Calculated properties

Formula  Space group  Method  Remark  Result
AgCl₆Na₂Sc  R-3, #148  DFT (PBEsol)  -  bulk modulus 32 GPa
CdCsO₄RbZn₂  Cm, #8  HSE06 hybrid DFT  doubtful: the cell and its end members may not have kept one structure  energy of mixing from Rb2CdZn2O4 and Cs2CdZn2O4 in the C2/m structure 3.499 meV/atom